First-principles data

compound & functional & height of Zn above the clean surface's top atoms [Å] & displacement of Zn from the lattice site [Å] & distance from Zn to the nearest Mo [Å] & Bader charge of Zn [e] & largest displacement of a host atom [Å] \\
\hline
Zn in place of one Mo atom in the top plane of the stepped Mo(321) surface & rev-vdW-DF2 & 0.14 & 0.15 & 2.70 & -0.21 & 0.09 \\